Computed values

According to HSE06, the La-Pt-Hg compound La2Pt2Hg in Immm, #71 has a volume of 24.0 Å³/atom.
At the PBEsol level, CuGaSSe in I212121, #24 shows a volume of 19.8 Å³/atom.
According to LDA, Fe9SnSi2 (iron tin silicide) in Immm, #71 (remark: doubtful: it includes the strain energy of another functional's geometry) has an energy of formation of -0.24 eV/atom.
At the PBEsol level, NbWPd2 in Pmmm shows a density of states within about 0.2 eV of the Fermi level of 0.707 states/eV per atom, a shear modulus (Hill average) of 107.3 GPa, a Young's modulus (Hill average) of 281.1 GPa, a Drude plasma energy (mean over directions) of 6.025 eV, a resistivity times mean free path, ρλ (mean over directions) of 8.656 10⁻¹⁶ Ω m² and a Poisson's ratio (Hill average) of 0.310.
According to r2SCAN, the Ti-Ta-Bi compound Ti2TaBi in P4/mmm, #123 (remark: without LO-TO splitting) has a top optical phonon of 243 cm-1.
According to r2SCAN, WGe (tungsten germanide) in P4/nmm, #129 (remark: without LO-TO splitting) has a top optical phonon of 228 cm-1.
According to PBEsol+SOC, SnSiGe2 in P3m1, #156 (under an applied pressure of 1.5 GPa) has a density of states within about 0.2 eV of the Fermi level of 0.110 states/eV per atom.
According to LDA, In2CF2 in P-3m1, #164 has a shear modulus (Hill average) of 58.52 GPa, a Young's modulus (Hill average) of 153.8 GPa, an elastic constant C11 of 222.7 GPa, an elastic constant C12 of 85.22 GPa, an elastic constant C13 of 109.8 GPa and an elastic constant C33 of 182.9 GPa.
According to r2SCAN, CdBe4S2Se3 in Imm2 (-3% uniaxial strain along [010]) has a calculated smallest direct gap of 2.451 eV.
At the PET-OMAD-S (machine-learned potential) level, AuSn2Sb (gold tin antimonide) in R-3m, #166 (under biaxial strain of +1% in the (0001) plane) shows a lowest optical phonon at the zone centre (negative if imaginary) of 68.22 cm⁻¹.
According to PET-OMat-S (machine-learned potential), the Hf-Os-Co-Ga compound HfOsCoGa in F-43m, #216 has a shear modulus (Hill average) of 76.63 GPa, a Young's modulus (Hill average) of 202.8 GPa, an elastic constant C11 of 274.1 GPa, an elastic constant C12 of 150.1 GPa, an elastic constant C44 of 88.32 GPa and a Poisson's ratio (Hill average) of 0.323.
According to PET-OMat-S+D3(BJ) (machine-learned potential), HfOTe in P4/nmm, #129 (remark: doubtful: it relaxed to a cell whose proportions differ from the given one's by over 8%) has a volume of 18.5 Å³/atom.
At the PBEsol level, the Ti-Ir-Ag compound TiIrAg2 in P4/mmm, #123 shows a bulk modulus of 178 GPa.
At the PET-MAD-S 1.6 (machine-learned potential) level, the Ta-Nb-Au compound TaNb2Au6 in R-3m, #166 (under an applied pressure of 8 GPa) shows a lowest optical phonon at the zone centre (negative if imaginary) of 48.38 cm⁻¹.
According to r2SCAN, NbFeSb in F-43m has a lattice constant a of 5.925 Å, a density of 8.640 g/cm³, a mean distance to the nearest neighbour of 2.565 Å and a mean distance from Nb to its 4 nearest neighbours of 2.565 Å. Experimentally, NbFeSb (F-43m) has a = 5.95 Å (half-Heusler).
At the PBEsol level, yttrium fluorosulfide in Pnma, #62 (under biaxial strain of -1% in the (001) plane) shows an energy relative to the unstrained cell of 1.417 meV/atom and a mean in-plane stress, positive in tension of -1.161 GPa.
At the r2SCAN level, InGaSbAs in Pmc21 (remark: metallic, and in good metals electrons carry most of the heat; the lattice part leaves out scattering by electrons, so may be too high) shows a lowest optical phonon at the zone centre (negative if imaginary) of 35.09 cm⁻¹, a mean lattice thermal conductivity at 300 K of 12.78 W/(m K) and a mean lattice thermal conductivity at 300 K with a single isotope of each element of 12.87 W/(m K).
According to PBEsol, In2Al2AsSb3 in P3m1 has a lowest optical phonon at the zone centre (negative if imaginary) of 30.16 cm⁻¹, a mean lattice thermal conductivity at 300 K of 10.39 W/(m K), a lattice thermal conductivity across the c axis at 300 K of 11.92 W/(m K), a lattice thermal conductivity along the c axis at 300 K of 7.351 W/(m K) and a mean lattice thermal conductivity at 300 K with a single isotope of each element of 10.46 W/(m K).
According to r2SCAN, C7Si in R3m has a density of 3.421 g/cm³, a mean distance to the nearest neighbour of 1.568 Å, a lattice constant a of 2.671 Å, a lattice constant c of 26.45 Å and a mean distance from the C site to its 4 nearest neighbours of 1.626 Å.
According to LDA, the Ta-Pd compound Ta2Pd in I4/mmm, #139 has a density of states within about 0.2 eV of the Fermi level of 0.874 states/eV per atom and a mean Fermi velocity of 3.988 10⁵ m/s.
According to PBEsol, InAlN2 in P3m1 has a volume of 12.9 Å³/atom.
According to MACE-MPA-0 (machine-learned potential), the Y-Ni-Mg compound Y2NiMg in P4/mmm, #123 has an elastic constant C44 of 31.83 GPa, a Poisson's ratio (Hill average) of 0.287, a longitudinal speed of sound in a polycrystal of 4.286 km/s, a transverse speed of sound in a polycrystal of 2.342 km/s and an elastic Debye temperature of 271.3 K.
At the r2SCAN level, the Eu-Mg-Ag-Au compound Eu2Mg4AgAu in Amm2, #38 shows an energy of mixing from EuMg2Au and EuMg2Ag in the Cmcm structure of 1.358 meV/atom, a Poisson's ratio (Hill average) of 0.270, a longitudinal speed of sound in a polycrystal of 3.487 km/s, a transverse speed of sound in a polycrystal of 1.957 km/s and an elastic Debye temperature of 221.5 K.
According to LDA, HgZn3Se4 (mercury zinc selenide) in Amm2, #38 has a volume of 23.0 Å³/atom.